DFT results

formula & case & functional & remark & isotropic component of the boron-11 hyperfine interaction [MHz] & ¹¹B anisotropic hyperfine constant b (A∥ = a + 2b) [MHz] \\
\hline
hexagonal boron nitride & nitrogen–boron divacancy (v$_{\mathrm{N}}$–v$_{\mathrm{B}}$), at the measured lattice, charge -1, spin 1/2, about C2v symmetry, nucleus: B with 3 N at 1.43 to 1.45 Å, 3.78 Å from the atom with the most spin, mean of 2 alike & hybrid DFT (HSE06) & in a test radical the isotropic part was over 25% off the all-electron value & 1.82 & 0.51 \\